First-principles data

r2SCAN+rVV10 predicts that the reaction hexyne → C6H10* (in which its C bonds to the surface's N; hexyne = 3-hexyne) on bare cubic TaN(100), distorted (1.54 nm² cell) (remark: a structure isn't fully relaxed; the ideal slab's distortion is peculiar to this cell) has a d_TS(C–N) of the bond formed in the reaction of 1.95 angstrom and a TS imaginary frequency (lower bound) of 285 1/cm.